Simulation summary

the gas-phase dissociative electron attachment e⁻ + TeMe(vinyl) → Te(vinyl)⁻ + CH3 was studied in ωB97M-V//ωB97X-D3(BJ) (remark: not checked against measurements), where its thermochemical threshold at 0 K equals 0.31 eV.
Within ωB97M-V//ωB97X-D3(BJ), dissociative electron attachment to gas-phase MnOF yielding MnF⁻ + O (remark: not checked against measurements; spin-contaminated) is found to have a thermochemical threshold at 0 K of 2.70 eV.
Within PBE0-D3(BJ)//ωB97X-D3(BJ), dissociative electron attachment to gas-phase HfCl2(OH) producing HfCl2⁻ and OH (remark: not checked against measurements) is found to have a thermochemical threshold at 0 K of 4.37 eV.
the gas-phase dissociative electron attachment e⁻ + GaCl2(NMe2) → GaCl(NMe2)⁻ + Cl was studied in CCSD(T)//ωB97X-D3(BJ) (remark: not checked against measurements), where its thermochemical threshold at 0 K equals 2.02 eV.
the gas-phase dissociative ionization e⁻ + HfCl3(OPh) → HfCl3 + OPh⁺ + 2 e⁻ was studied in PBE0-D3(BJ)//ωB97X-D3(BJ) (remark: not checked against measurements), where its thermochemical threshold at 0 K equals 13.18 eV.
Within r2SCAN-D4//ωB97X-D3(BJ), the gas-phase dissociative ionization e⁻ + Nb(NtBu)(OH) → Nb(OH)⁺ + NtBu + 2 e⁻ (remark: not checked against measurements; a ground state's spin is unsure) is found to have a thermochemical threshold at 0 K of 11.83 eV.
Within B2GP-PLYP-D3(BJ)//ωB97X-D3(BJ), the gas-phase ion-pair formation e⁻ + V(O)H2 → VH2⁺ (rearranged) + O⁻ + e⁻ (remark: not checked against measurements; an electronic state is unsure) is found to have a thermochemical threshold at 0 K of 11.87 eV.
electron-impact ion-pair formation from gas-phase SiFI giving SiI⁺ and F⁻ was studied in PBE0-D3(BJ)//ωB97X-D3(BJ) (remark: not checked against measurements), where its thermochemical threshold at 0 K equals 10.04 eV.
the gas-phase ion-pair formation e⁻ + InCl(OEt) → In(OEt)⁺ + Cl⁻ + e⁻ was studied in B2GP-PLYP-D3(BJ)//ωB97X-D3(BJ) (remark: not checked against measurements), where its thermochemical threshold at 0 K equals 6.71 eV.
the gas-phase dissociative electron attachment e⁻ + SiCl2(OMe2) → SiCl(OMe2)⁻ (as loosely held pieces) + Cl was studied in PBE0-D3(BJ)//ωB97X-D3(BJ) (remark: not checked against measurements), where its thermochemical threshold at 0 K equals 3.52 eV.
Within PBE0-D3(BJ)//ωB97X-D3(BJ), the gas-phase dissociative electron attachment e⁻ + HfCl(OMe) → HfCl⁻ + OCH3 (remark: not checked against measurements; the spin-orbit correction may lower a closed shell slightly too much) is found to have a thermochemical threshold at 0 K of 4.64 eV.
the gas-phase dissociative ionization e⁻ + SiBr(NMe2) → SiBr + NMe2⁺ + 2 e⁻ was studied in PBE0-D3(BJ)//ωB97X-D3(BJ) (remark: not checked against measurements; a ground state's spin is unsure; the ion is taken intact, though it has a lower isomer), where its thermochemical threshold at 0 K equals 12.53 eV.
e + (SiH3)2O → H + SiH2(OSiH3)+ + 2e (dissociative ionization, gas phase) was studied in ωB97M-V//ωB97X-D3(BJ) (remark: not checked against measurements), where its thermochemical threshold at 0 K equals 10.91 eV.
the gas-phase dissociative ionization e⁻ + GaH2(OSiMe3) → GaH(OSiMe3) + H⁺ + 2 e⁻ was studied in ωB97M-V//ωB97X-D3(BJ) (remark: not checked against measurements), where its thermochemical threshold at 0 K equals 16.78 eV.
the gas-phase dissociative electron attachment e⁻ + Sn(iPr)(NMe2)3 → Sn(iPr)(NMe2)2 + NMe2⁻ was studied in r2SCAN-D4//ωB97X-D3(BJ) (remark: not checked against measurements), where its thermochemical threshold at 0 K equals 1.66 eV.
Within r2SCAN-D4//ωB97X-D3(BJ), e + SeBr2 → Br + SeBr+ + 2e (dissociative ionization, gas phase) (remark: not checked against measurements) is found to have a thermochemical threshold at 0 K of 11.07 eV.